Calculated properties

compound; symmetry; case; functional; result; lab value
Pb2Cd3S4Se; Imm2; +0.75% biaxial strain in the (001) plane; DFT-PBEsol; "lattice constant a 4.273 Å; lattice constant b 4.328 Å; lattice constant c 31.53 Å; density 5.460 g/cm³; mean distance to the nearest neighbour 2.635 Å; shortest distance from Pb to its first shell of neighbours 2.813 Å"; -
WMoS₃Te; P3m1; -; PBE+D3(BJ); "lattice constant a 3.231 Å; lattice constant c 12.53 Å; density 7.383 g/cm³; mean distance to the nearest neighbour 2.461 Å"; -
ZrTi₃VN₅; I4mm; -; DFT-PBE; "lattice constant a 3.053 Å; lattice constant c 21.57 Å; density 5.880 g/cm³; mean distance to the nearest neighbour 2.085 Å"; -
GeSi₃; C2/m; pressurized to 4 GPa; DFT-r2SCAN; "lattice constant a 12.71 Å; lattice constant b 3.834 Å; lattice constant c 6.632 Å; density 3.276 g/cm³; mean distance to the nearest neighbour 2.331 Å; shortest distance from Ge to its first shell of neighbours 2.355 Å"; -
MnAu; C2/m; under biaxial strain of -1% in the (100) plane; DFT-PBEsol; "lattice constant a 4.875 Å; lattice constant b 2.904 Å; density 13.58 g/cm³; mean distance to the nearest neighbour 2.730 Å; shortest distance from Au to its first shell of neighbours 2.730 Å; longest distance from Au to its first shell of neighbours 2.904 Å"; -
EuPd₂Ga; Pnma; -; PBE+U; "lattice constant a 7.663 Å; lattice constant b 7.138 Å; lattice constant c 5.922 Å"; -
GaAlAs₂; P3m1; under biaxial strain of +1% in the (0001) plane; DFT-PBEsol; "lattice constant a 4.051 Å; lattice constant c 6.571 Å; density 4.384 g/cm³; mean distance to the nearest neighbour 2.473 Å; shortest distance from Ga to its first shell of neighbours 2.475 Å; longest distance from Ga to its first shell of neighbours 2.480 Å"; -
rutile-type NiF₂; -; under biaxial strain of +0.8% in the (001) plane; DFT-PBEsol; "lattice constant a 4.671 Å; lattice constant c 3.017 Å; density 4.878 g/cm³; mean distance to the nearest neighbour 1.996 Å; shortest distance from F to its first shell of neighbours 1.996 Å; longest distance from F to its first shell of neighbours 1.996 Å"; "unstrained NiF2 (P42/mnm): density 4.72 g/cm³ (pycnometry in benzene); unstrained NiF2 (rutile, P42/mnm): a = 4.65, c = 3.083 Å"
La₂MnHfO₆; P4/mmm; pressurized to 1.5 GPa; DFT-PBEsol; "lattice constant a 3.988 Å; lattice constant c 7.868 Å; density 8.058 g/cm³; mean distance to the nearest neighbour 2.093 Å; shortest distance from Hf to its first shell of neighbours 1.994 Å; longest distance from Hf to its first shell of neighbours 2.034 Å"; -
Mo₄SSeTe₆; P3m1; under biaxial strain of -1.6% in the (0001) plane; r2SCAN+rVV10; "lattice constant a 3.411 Å; lattice constant c 27.89 Å; density 7.449 g/cm³; mean distance to the nearest neighbour 2.634 Å; shortest distance from S to its first shell of neighbours 2.446 Å; longest distance from S to its first shell of neighbours 2.446 Å"; -
MoCrO₆; Amm2; under biaxial strain of +2.4% in the (001) plane; DFT-PBEsol; "lattice constant a 7.054 Å; lattice constant b 5.800 Å; lattice constant c 5.494 Å; density 3.604 g/cm³; mean distance to the nearest neighbour 1.692 Å; shortest distance from Cr to its first shell of neighbours 1.582 Å"; -
CsKCr₄O₉; C2/m; -; PBE+U; "lattice constant a 19.41 Å; lattice constant b 3.865 Å; lattice constant c 11.79 Å; β of the conventional cell 105.2 °"; -
Mg₃ZnO₄; P3m1; under biaxial strain of +1.5% in the (112̄0) plane; DFT-PBEsol; "lattice constant a 3.309 Å; lattice constant c 10.34 Å; density 3.480 g/cm³; mean distance to the nearest neighbour 1.983 Å; shortest distance from O to its first shell of neighbours 1.974 Å; longest distance from O to its first shell of neighbours 2.007 Å"; -
K₂PdBr₄; P4/mmm; -; DFT-PBEsol; "lattice constant a 7.344 Å; lattice constant c 4.300 Å; density 3.611 g/cm³; mean distance to the nearest neighbour 2.702 Å"; a = 7.403, c = 4.293 Å, density 3.559 g/cm³
YIn3N4; Cmmm; +0.75% biaxial strain in the (100) plane; DFT-PBE; "lattice constant a 6.673 Å; lattice constant b 9.532 Å; lattice constant c 3.427 Å; density 7.458 g/cm³; mean distance to the nearest neighbour 2.368 Å; shortest distance from N to its first shell of neighbours 2.338 Å"; -
SnWS₂Se₂; P2/m; -; rev-vdW-DF2; "lattice constant a 5.719 Å; lattice constant b 3.484 Å; lattice constant c 6.786 Å; density 6.455 g/cm³; mean distance to the nearest neighbour 2.509 Å; β of the conventional cell 93.31 °"; -